Computed values

r2SCAN, from the optical spectrum run on orthorhombic NbCuGe (space group No. 62) finished: plasma energy of the free electrons = 1.97 eV
r2SCAN+rVV10, from the optical spectrum run on SrLa3Te4 (space group R-3m) finished: plasma energy of the free electrons = 3.44 eV
r2SCAN, from the optical spectrum run on ScRh6P4 (space group P-6) finished: plasma energy of the free electrons = 2.05 eV
r2SCAN, from the optical spectrum run on cubic ordered Hf0.75Ti0.25C (space group No. 221) finished: plasma energy of the free electrons = 3.51 eV
r2SCAN+rVV10, from the optical spectrum run on monoclinic Ca5Au2 (space group No. 15) finished: plasma energy of the free electrons = 2.95 eV
r2SCAN, from the optical spectrum run on orthorhombic PuRuB4 (space group No. 65), wavelength: 633, thickness: 10 finished: plasma energy of the free electrons = 1.80 eV
r2SCAN, from the optical spectrum run on Zr3TaN2 (space group P4/nmm) finished: plasma energy of the free electrons = 4.35 eV
r2SCAN, from the optical spectrum run on tetragonal Lu11Sn10 (space group No. 139) finished: plasma energy of the free electrons = 1.67 eV
r2SCAN, from the optical spectrum run on LiY12Co6 (space group Im-3) finished: plasma energy of the free electrons = 1.59 eV
r2SCAN, from the optical spectrum run on monoclinic Na2ZnGe3 (space group No. 8) finished: plasma energy of the free electrons = 2.77 eV
r2SCAN, from the optical spectrum run on tetragonal MnIr8 (space group No. 139) finished: plasma energy of the free electrons = 5.74 eV
r2SCAN+rVV10, from the optical spectrum run on orthorhombic KBa4O5 (space group No. 71) finished: plasma energy of the free electrons = 2.08 eV
r2SCAN+rVV10, from the optical spectrum run on hexagonal ZrNi2Be3 (space group No. 191) finished: plasma energy of the free electrons = 4.85 eV
r2SCAN, from the optical spectrum run on hexagonal ordered Ta0.25Nb0.75Te2 (space group No. 187) finished: plasma energy of the free electrons = 2.64 eV
r2SCAN, from the optical spectrum run on orthorhombic Nb4SiC2 (space group No. 63) finished: plasma energy of the free electrons = 3.02 eV
r2SCAN, from the optical spectrum run on tetragonal ThFe2Ge2 (space group No. 139) finished: plasma energy of the free electrons = 2.20 eV
r2SCAN, from the optical spectrum run on Cr3Si-type Ti3Pt finished: plasma energy of the free electrons = 3.13 eV
r2SCAN, from the optical spectrum run on hexagonal Pu2ZnGa3 (space group No. 191) finished: plasma energy of the free electrons = 3.76 eV
r2SCAN, from the optical spectrum run on tetragonal Y3CSb (space group No. 127) finished: plasma energy of the free electrons = 3.38 eV
r2SCAN+rVV10, from the optical spectrum run on orthorhombic Ni3GeS (space group No. 62), wavelength: 633, thickness: 10 finished: plasma energy of the free electrons = 2.46 eV
r2SCAN, from the optical spectrum run on orthorhombic Ti3MoGa2 (space group No. 65) finished: plasma energy of the free electrons = 2.29 eV
r2SCAN, from the optical spectrum run on monoclinic Ni3Cu13 (space group No. 12) finished: plasma energy of the free electrons = 5.92 eV
r2SCAN, from the optical spectrum run on ScNi4P3 (space group P4/mmm) finished: plasma energy of the free electrons = 4.94 eV
r2SCAN, from the optical spectrum run on VW2MnB4 (space group Imm2) finished: plasma energy of the free electrons = 3.38 eV
r2SCAN, from the optical spectrum run on cubic Nb2CuAl3 (space group No. 212) finished: plasma energy of the free electrons = 1.94 eV
r2SCAN, from the optical spectrum run on cubic Ca3Ni4Sn4 (space group No. 217) finished: plasma energy of the free electrons = 2.70 eV
r2SCAN, from the optical spectrum run on Pd4Zn9 (space group I-42m) finished: plasma energy of the free electrons = 4.69 eV
r2SCAN, from the optical spectrum run on orthorhombic Ti3NbIr2 (space group No. 65) finished: plasma energy of the free electrons = 4.30 eV
r2SCAN, from the optical spectrum run on tetragonal Zr4FeCo (space group No. 97) finished: plasma energy of the free electrons = 2.71 eV
r2SCAN, from the optical spectrum run on hexagonal Ca5CuSi3 (space group No. 193) finished: plasma energy of the free electrons = 2.10 eV
r2SCAN+rVV10, from the optical spectrum run on trigonal Y3Bi2Te (space group No. 164) finished: plasma energy of the free electrons = 3.66 eV
r2SCAN, from the optical spectrum run on hexagonal YRh6P4 (space group No. 174) finished: plasma energy of the free electrons = 2.13 eV